Calculated properties

At the SevenNet-0 (machine-learned potential) level, tetragonal Mg2SnSiN4 (space group I-4, #82) shows a Voigt–Reuss–Hill shear modulus of 72.70 GPa, an isotropic Young's modulus in the Voigt–Reuss–Hill (VRH) scheme of 185.8 GPa, an elastic constant C11 of 200.6 GPa, an elastic constant C12 of 99.23 GPa, an elastic constant C13 of 116.3 GPa and an elastic constant C33 of 188.3 GPa.
At the SevenNet-0 (machine-learned potential) level, monoclinic SnGe2SiO8 (space group P2, #3) shows a Voigt–Reuss–Hill shear modulus of 103.0 GPa, an isotropic Young's modulus in the Voigt–Reuss–Hill (VRH) scheme of 265.5 GPa, a Voigt-Reuss-Hill Poisson ratio ν_VRH of 0.288, a vL (polycrystal) of 7.631 km s⁻¹, a polycrystalline shear wave velocity of 4.161 km s⁻¹ and a ΘD (elastic) of 646.4 K.
At the EAM (force field) level, monoclinic Au6Ag (space group C2/m, #12) shows a Voigt–Reuss–Hill shear modulus of 29.79 GPa and an isotropic Young's modulus in the Voigt–Reuss–Hill (VRH) scheme of 84.11 GPa.
At the r²SCAN level, orthorhombic Ga2PAs (space group Pmn21, #31) shows a Voigt–Reuss–Hill shear modulus of 51.99 GPa, an isotropic Young's modulus in the Voigt–Reuss–Hill (VRH) scheme of 128.1 GPa, a Voigt-Reuss-Hill Poisson ratio ν_VRH of 0.232, an empirically estimated Vickers hardness of 7.851 GPa, a vL (polycrystal) of 5.601 km s⁻¹ and a polycrystalline shear wave velocity of 3.309 km s⁻¹.
At the PET-OMat-S (machine-learned potential) level, monoclinic Ta4MoWC2N4 (space group Cm, #8) shows a Voigt–Reuss–Hill shear modulus of 226.1 GPa, an isotropic Young's modulus in the Voigt–Reuss–Hill (VRH) scheme of 557.7 GPa, a maximum phonon frequency at Γ (simulation cell) of 678.6 cm⁻¹ and an enthalpy of mixing ΔH_mix from the Amm2 end members Ta2WCN2 and Ta2MoCN2 of -1.704 meV/atom.
At the GGA-PBE level, Al4In2As5P (space group Cm) shows a Voigt–Reuss–Hill shear modulus of 35.60 GPa, an isotropic Young's modulus in the Voigt–Reuss–Hill (VRH) scheme of 89.83 GPa, a maximum phonon frequency at Γ (simulation cell) of 402.9 cm⁻¹, an enthalpy of mixing ΔH_mix from the Cm end members In6As5P and Al6As5P of 6.483 meV/atom, a Voigt-Reuss-Hill Poisson ratio ν_VRH of 0.262 and an empirically estimated Vickers hardness of 5.376 GPa.
According to PET-OMat-S (machine-learned potential), monoclinic Co2Os (space group C2/c, #15) has a Voigt–Reuss–Hill shear modulus of 133.8 GPa, an isotropic Young's modulus in the Voigt–Reuss–Hill (VRH) scheme of 339.6 GPa, a maximum phonon frequency at Γ (simulation cell) of 272.8 cm⁻¹, a mixing energy relative to Os and Co in the P63/mmc structure of 72.82 meV/atom, a Voigt-Reuss-Hill Poisson ratio ν_VRH of 0.269 and a vL (polycrystal) of 5.400 km s⁻¹.
According to GFN1-xTB (tight binding), monoclinic Nb2W2S5Se3 (space group Pm, #6) has a Voigt–Reuss–Hill shear modulus of 21.97 GPa, an isotropic Young's modulus in the Voigt–Reuss–Hill (VRH) scheme of 58.29 GPa and a Voigt-Reuss-Hill Poisson ratio ν_VRH of 0.327.
According to GGA-PBE, orthorhombic Bi2TaSbO8 (space group Immm, #71) has a Voigt–Reuss–Hill shear modulus of 58.90 GPa, an isotropic Young's modulus in the Voigt–Reuss–Hill (VRH) scheme of 155.8 GPa, a maximum phonon frequency at Γ (simulation cell) of 703.7 cm⁻¹, a Voigt-Reuss-Hill Poisson ratio ν_VRH of 0.322, a vL (polycrystal) of 5.294 km s⁻¹ and a polycrystalline shear wave velocity of 2.711 km s⁻¹.
According to PET-OMat-S (machine-learned potential), WMoIrCo5 (space group Amm2) has a Voigt–Reuss–Hill shear modulus of 133.1 GPa, an isotropic Young's modulus in the Voigt–Reuss–Hill (VRH) scheme of 340.1 GPa, a Voigt-Reuss-Hill Poisson ratio ν_VRH of 0.277, a vL (polycrystal) of 5.742 km s⁻¹, a polycrystalline shear wave velocity of 3.187 km s⁻¹ and a ΘD (elastic) of 459.8 K.
According to Stillinger-Weber (force field), monoclinic Zn3CdTeSe2S (space group Cm, #8) has a Voigt–Reuss–Hill shear modulus of 32.00 GPa, an isotropic Young's modulus in the Voigt–Reuss–Hill (VRH) scheme of 83.15 GPa, a maximum phonon frequency at Γ (simulation cell) of 408.7 cm⁻¹, an enthalpy of mixing ΔH_mix from the P-42m end members Zn4TeSe2S and Cd4TeSe2S of 10.02 meV/atom, a Voigt-Reuss-Hill Poisson ratio ν_VRH of 0.299 and a vL (polycrystal) of 4.605 km s⁻¹.
According to GGA-PBEsol, tetragonal In4AsPN2 (space group P-42m, #111) has a Voigt–Reuss–Hill shear modulus of 31.08 GPa, an isotropic Young's modulus in the Voigt–Reuss–Hill (VRH) scheme of 83.31 GPa, an enthalpy of mixing ΔH_mix from the P-43m end members In4AsP3 and In4AsN3 of 56.45 meV/atom, a Voigt-Reuss-Hill Poisson ratio ν_VRH of 0.340, an empirically estimated Vickers hardness of 4.694 GPa and a vL (polycrystal) of 4.630 km s⁻¹.
According to MACE-MPA-0 (machine-learned potential), Mg3CdCu8 (space group P-4m2) has a Voigt–Reuss–Hill shear modulus of 39.33 GPa, an isotropic Young's modulus in the Voigt–Reuss–Hill (VRH) scheme of 102.7 GPa, a maximum phonon frequency at Γ (simulation cell) of 280.9 cm⁻¹, an enthalpy of mixing ΔH_mix from the Fd-3m end members MgCu2 and CdCu2 of -11.89 meV/atom, a Voigt-Reuss-Hill Poisson ratio ν_VRH of 0.305 and a vL (polycrystal) of 4.626 km s⁻¹.
According to GGA-PBEsol, tetragonal Cs5ClBr4 (space group I4/m, #87) has a Voigt–Reuss–Hill shear modulus of 5.88 GPa, an isotropic Young's modulus in the Voigt–Reuss–Hill (VRH) scheme of 15.31 GPa, an elastic constant C11 of 27.17 GPa, an elastic constant C12 of 7.77 GPa and an elastic constant C13 of 4.02 GPa.
According to MACE-MPA-0+D3(BJ) (machine-learned potential), monoclinic Cd4TeSSe2 (space group Cm, #8) has a Voigt–Reuss–Hill shear modulus of 12.05 GPa, an isotropic Young's modulus in the Voigt–Reuss–Hill (VRH) scheme of 33.13 GPa, a maximum phonon frequency at Γ (simulation cell) of 244.8 cm⁻¹, a Voigt-Reuss-Hill Poisson ratio ν_VRH of 0.375, a vL (polycrystal) of 3.334 km s⁻¹ and a polycrystalline shear wave velocity of 1.493 km s⁻¹.
At the GGA-PBE level, diamond-cubic germanium (space group Fd-3m, #227) shows a Voigt–Reuss–Hill shear modulus of 42.72 GPa, an isotropic Young's modulus in the Voigt–Reuss–Hill (VRH) scheme of 103.2 GPa, an elastic constant C11 of 102.4 GPa, an elastic constant C12 of 37.01 GPa, an elastic constant C44 of 51.09 GPa and a Voigt-Reuss-Hill Poisson ratio ν_VRH of 0.208. In experiments on it, the shear modulus is 53.82 GPa (cubic, 298 K), the Young's modulus is 141 GPa (single crystal), the C11 is 128.5 GPa (300 K), the C12 is 48 GPa (diamond), the C44 is 66.8 GPa (single crystal, 293 K, high purity) and the Poisson's ratio is 0.28.
At the PET-OMat-S (machine-learned potential) level, trigonal Mg5CdTe5Se (space group P31m, #157) shows a Voigt–Reuss–Hill shear modulus of 12.88 GPa, an isotropic Young's modulus in the Voigt–Reuss–Hill (VRH) scheme of 34.56 GPa, an elastic constant C11 of 55.22 GPa, an elastic constant C12 of 30.33 GPa, an elastic constant C13 of 24.07 GPa and an elastic constant C33 of 59.75 GPa.
According to rev-vdW-DF2, Na4HF3 (space group Pm-3m) has a Voigt–Reuss–Hill shear modulus of 29.52 GPa, an isotropic Young's modulus in the Voigt–Reuss–Hill (VRH) scheme of 70.77 GPa, an enthalpy of mixing ΔH_mix from the Fm-3m end members NaF and NaH of -0.732 meV/atom, a Voigt-Reuss-Hill Poisson ratio ν_VRH of 0.199, a vL (polycrystal) of 5.649 km s⁻¹ and a polycrystalline shear wave velocity of 3.464 km s⁻¹.
According to PET-OMAD-S (machine-learned potential), TiSiC2 (space group P63mc) has a Voigt–Reuss–Hill shear modulus of 78.54 GPa, an isotropic Young's modulus in the Voigt–Reuss–Hill (VRH) scheme of 205.6 GPa, an elastic constant C11 of 318.7 GPa, an elastic constant C12 of 114.1 GPa, an elastic constant C13 of 103.2 GPa and an elastic constant C33 of 336.9 GPa.
According to PET-OMat-S (machine-learned potential), trigonal HfMoC (space group P3m1, #156) has a Voigt–Reuss–Hill shear modulus of 82.86 GPa, an isotropic Young's modulus in the Voigt–Reuss–Hill (VRH) scheme of 218.1 GPa, an elastic constant C11 of 360.8 GPa, an elastic constant C12 of 106.3 GPa, an elastic constant C13 of 124.4 GPa and an elastic constant C33 of 348.5 GPa.
According to PET-OMat-S (machine-learned potential), tetragonal In10AlGaN12 (space group I-42m, #121) has a Voigt–Reuss–Hill shear modulus of 60.88 GPa, an isotropic Young's modulus in the Voigt–Reuss–Hill (VRH) scheme of 157.5 GPa, a maximum phonon frequency at Γ (simulation cell) of 592.6 cm⁻¹, an enthalpy of mixing ΔH_mix from the P-4m2 end members In5AlN6 and In5GaN6 of -0.086 meV/atom, a Voigt-Reuss-Hill Poisson ratio ν_VRH of 0.293 and an empirically estimated Vickers hardness of 9.193 GPa.
According to DFT-LDA, chalcopyrite silver gallium telluride has a Voigt–Reuss–Hill shear modulus of 19.84 GPa, an isotropic Young's modulus in the Voigt–Reuss–Hill (VRH) scheme of 53.10 GPa, an elastic constant C11 of 72.65 GPa, an elastic constant C12 of 46.70 GPa, an elastic constant C13 of 46.24 GPa and an elastic constant C33 of 68.57 GPa.
According to SevenNet-l3i5 (machine-learned potential), rhombohedral MnCoSn2O6 (space group R3, #146) (remark: not the ground state) has a Voigt–Reuss–Hill shear modulus of 46.92 GPa, an isotropic Young's modulus in the Voigt–Reuss–Hill (VRH) scheme of 126.8 GPa, a maximum phonon frequency at Γ (simulation cell) of 586.6 cm⁻¹ and an enthalpy of mixing ΔH_mix from the R32 end members CoSnO3 and MnSnO3 of 2.554 meV/atom.
According to MACE-MPA-0+D3(BJ) (machine-learned potential), H5P3O10 (space group P-1) has a Voigt–Reuss–Hill shear modulus of 24.52 GPa, an isotropic Young's modulus in the Voigt–Reuss–Hill (VRH) scheme of 60.09 GPa, a maximum phonon frequency at Γ (simulation cell) of 3396 cm⁻¹ and a Voigt-Reuss-Hill Poisson ratio ν_VRH of 0.225.